DFT results

Formula; Space group; Functional; Result
orthorhombic Hf2ZrN4; Cmcm, no. 63; the study of doping limits (r2SCAN, against HSE06's band edges); "n-type doping limit below the conduction-band bottom -1.486 eV; p-type doping limit above the valence-band top 0.37 eV"
CuGePS; R3m; the study of doping limits (r2SCAN+rVV10, against HSE06's band edges); "n-type doping limit below the conduction-band bottom -0.27 eV; p-type doping limit above the valence-band top -0.69 eV; lower doping limit -0.69 eV"
tetragonal MnAlSi; I4mm, no. 107; the study of doping limits (r2SCAN, against HSE06's band edges); "n-type doping limit below the conduction-band bottom 0.69 eV; p-type doping limit above the valence-band top 0.71 eV; higher doping limit 0.71 eV"
tetragonal NaInTe2; I4/mcm, no. 140; the study of doping limits (r2SCAN+rVV10, against HSE06's band edges); "n-type doping limit below the conduction-band bottom 0.162 eV; p-type doping limit above the valence-band top -0.11 eV"